Calculated properties

r²SCAN+rVV10 gives the band of the twist of SiH2 bonded to I and O (mixed with the rock of SiH2 bonded to I and O; one mode per cell) at the reacting site before the step O-SiH2I* + H2O → O-SiH2(OH)* + HI (earlier: SiH2I2 binds at O-H and loses I as HI) on α-cristobalite SiO2(101) with 4.9 single silanols per nm² (1.6 nm² cell) (remark: not checked against measurements) an infrared band strength per cell for out-of-plane polarisation of 9.2 km/mol. PBEsol ΔSCF on HSE06 geometries predicts that a Si atom (bonded to 1 F at 1.60 Å and 3 C at 1.88 Å; bonded to the added F; 0.8 Å into the 4H-SiC from the interface at the Si face (0001) of 4H-SiC) at a Si dangling bond (backed by three C) with added F (charge 0; at the interface at the Si face (0001) of 4H-SiC) in a stack of nitrided SiO2 on the polar faces of 4H-SiC (remark: atoms' shifts narrowly missed their lab check; one small model of the interface; the frozen core made Si's shifts 12% too large in test molecules) has a ΔBE (Si 2p, same atom, with defect minus without) of 0.82 eV, a Si 2p core-level shift in the initial-state approximation, with respect to the same atom in the absence of the defect of 0.66 eV and a core-hole screening contribution to the Si 2p shift with respect to the same atom in the absence of the defect of 0.16 eV. rev-vdW-DF2 on r²SCAN+rVV10 geometries gives one Xe atom on free-standing monolayer h-BN with a 13-atom hole (the three rings about one B) whose 9 rim atoms each carry one H (remark: r2SCAN+rVV10 missed its lab check on the few such cases measured; partly strain, at r2SCAN+rVV10's lattice constant; only a gas that has settled in a well meets a barrier) a permeation transition-state energy relative to the gas phase of -0.087 eV. binary-encounter-Bethe (BEB) theory on G0W0 levels//ωB97X-D3(BJ) gives gaseous SnH3(OH) (name: trihydrido(hydroxo)tin) (remark: this method missed its lab check) a total electron ionization (EI) cross-section maximum of 7.04 Å². r²SCAN-D4//ωB97X-D3(BJ) predicts that the gas-phase dissociative electron attachment e⁻ + Rh(iPr-amd)(C2H4) → Rh(C2H4)⁻ + iPr-amd (iPr-amd: N,N'-diisopropylacetamidinato) (remark: not checked against measurements) has a 0 K thermochemical threshold energy of 2.58 eV. LDA on r²SCAN+rVV10 geometries predicts that a free-standing (001) film of 6 cation layers cut from monoclinic (P21/c) Hf0.5Zr0.5O2 (Hf and Zr in alternate planes, 2×1 cell, bare, doped with 1 Ti for Hf per 53 Å² cell, dopants in the middle layers) (remark: not checked against measurements) has a ΔE_sol (host + rutile TiO2 → doped host + monoclinic HfO2) of 0.302 eV per Ti. r²SCAN with HSE06 band edges gives a Ba atom occupying a Nb lattice site (Ba_Nb) in ferroelectric LiNbO3 [R3c] (in the growth that favours it most, with chemical potentials relative to the elements of -6.04 eV for Ba and -7.72 eV for Nb) (remark: not converged with the cell's size; not checked against measurements) an energy of formation for net charge +3 with the electron chemical potential at the VBM of 1.55 eV, an energy of formation for net charge +2 with the electron chemical potential at the VBM of 3.32 eV, an energy of formation for net charge +1 with the electron chemical potential at the VBM of 4.67 eV, an energy of formation for net charge 0 with the electron chemical potential at the VBM of 6.69 eV, an energy of formation for net charge -1 with the electron chemical potential at the VBM of 8.31 eV and an energy of formation for net charge -2 with the electron chemical potential at the VBM of 10.58 eV. HSE06 on r²SCAN geometries predicts that an In atom (bonded to 6 O at 2.14 to 2.44 Å) in a-InGaZnO (In:Ga:Zn = 1:4:1) (defect-free, quenched sample 3) (remark: such values missed their lab check, which had only other elements; a learned potential made the glass) has a QCC C_Q for In-115 of 166 MHz. r²SCAN ΔSCF on r²SCAN+rVV10 geometries predicts that a Hf atom (bonded to 4 Cl, and to 3 O of the surface) of intact adsorbed HfCl4 on bare anatase TiO2(101) (coverage 0.86 per nm²) (remark: not checked against measurements; less sure for a transition metal in a compound) has a Hf 4f7/2 core-level shift with respect to Hf bound to 4 Cl atoms in gaseous HfCl4 of -1.83 eV, an initial-state contribution to the Hf 4f7/2 core-level shift relative to Hf bonded to 4 Cl in gas-phase HfCl4 of -0.39 eV and a screening contribution to the Hf 4f7/2 binding energy shift with respect to Hf bound to 4 Cl atoms in gaseous HfCl4 of -1.44 eV. HSE06 on r²SCAN geometries gives an O atom (bonded to 3 Ga; 2.44 Å from the defect) at an O vacancy with two H 3.5 and 4.1 Å away (charge 0; as two H on metals; the missing O was bonded to 1 In and 2 Ga; the metals nearest to the vacant site are Ga at 2.0 Å, In at 2.0 Å, Ga at 2.3 Å, In at 3.0 Å and In at 3.5 Å) in In-Ga-O in the amorphous phase (In:Ga at. ratio 1:2) (remark: such values missed their lab check; a learned potential made the glass) a ¹⁷O quadrupole coupling constant (C_Q) of 4.09 MHz. r²SCAN-D4//ωB97X-D3(BJ) gives the gas-phase dissociative ionization e⁻ + La(NH2)(NEtMe)2 → La(NEtMe)2 + NH2⁺ + 2 e⁻ (remark: not checked against measurements) a 0 K thermochemical threshold energy of 14.91 eV. r2SCAN gives an O atom (bonded to 4 In; 3.23 Å from the defect) at an O vacancy holding one H (charge -1; as H on metal; the missing O was bonded to 3 In and 1 Ga; nearest metals Ga at 1.6 Å, In at 1.8 Å, In at 2.3 Å, In at 2.7 Å and In at 3.4 Å) in amorphous In-Ga-Zn oxide (In:Ga:Zn = 3:1:1) (remark: not checked against measurements; a learned potential made the glass; metals trap two of the electrons, and in HSE06 such forms are almost never as stable as charge +1; without the cell's charged background, about 0.2 eV higher per unit of positive charge; with the core hole its sign may differ) an initial-state O 1s core-level shift (CLS) from the mean O binding energy in the defect-free film of -0.13 eV and an O 1s binding energy shift without final-state effects, relative to the same atom in the absence of the defect of -0.11 eV. r²SCAN+rVV10 predicts that a free-standing HfO2 slab (parent phase: tetragonal P42/nmc, orientation: (001), cation layers: 8) (indexed on a 3.6 × 3.6 × 5.2 Å cell, with 2 × (O replaced by 2 F) on each face per 25 Å² cell) (remark: not checked against measurements; it may have no barrier to the lower form; only metastable) has an in-plane surface stress τ in the direction of the 5.04 Å cell vector (positive in tension) of -2.05 N/m, a surface stress τ transverse to the 5.04 Å unit-cell edge (τ > 0 tensile) of -2.03 N/m and a magnitude of the shear component of the surface stress along the 5.04 Å axis of 0.30 N/m. RPBE on rescaled r²SCAN geometries predicts that P bound to the Mo vacancy in Mo3Al [Pm-3n] (P next to 11 Mo and 1 Al, one Al atom moved from its own site to a site of Mo) (remark: not checked against measurements) has an interstitial P–vacancy binding energy without zero-point correction (positive = attractive) of 6.20 eV and an Eb(P–vacancy) for interstitial P (positive = bound, incl. r²SCAN ZPE) of 6.23 eV. RPBE on r²SCAN geometries predicts that diffusion of interstitial Cu in RhSi [Pnma] (axes b < a < c) (remark: not checked against measurements) has an activation energy for migration in the [010] direction of 0.89 eV, an activation energy for migration within the (100) plane of 1.41 eV, a migration barrier in all three dimensions of 1.64 eV and a solution energy at the highest saddle point, relative to bulk Cu of 2.84 eV. one-shot HSE06 on r²SCAN+rVV10 orbitals and geometries predicts that a vacuum-separated ZrO2 (011) slab containing 8 cation planes and constructed from the non-centrosymmetric orthorhombic structure (space group Pca2_1) (polar axis c, with 4 H2O taken up on each face and 1 × (H⁺ taken off on the positive face and H⁺ added on the negative face) per 38 Å² cell) (remark: not checked against measurements) has a ΔE vs. bulk m-phase (P21/c) and free H2O at 0 K of -16.6 meV per cation.